Calculated properties

amorphous indium zinc oxide with an atomic In:Zn ratio of 5:1, In atom (bonded to 5 O at 2.02 to 2.36 Å), no defects, quench #4
functional: r²SCAN with semicore states
remark: such values missed their lab check, which had only other elements; a learned potential made the glass; the sign means little, as η is near 1
quadrupole coupling C_Q of ¹¹⁵In: 344 MHz

non-crystalline In–Ga–Zn oxide with [In]:[Ga]:[Zn] = 2:3:1, In atom (bonded to 5 O; to 6 O without the defect; 3.18 Å from the defect) at interstitial H (charge -1; as H on metal; nearest metals In at 1.8 Å, Ga at 1.9 Å, In at 2.5 Å, Zn at 2.6 Å and In at 3.2 Å)
functional: DFT (r2SCAN)
remark: such values missed their lab check, which had only other elements; a learned potential made the glass; usually not the lowest form at this charge
quadrupole coupling C_Q of ¹¹⁵In: -198 MHz
field-gradient asymmetry η: 0.54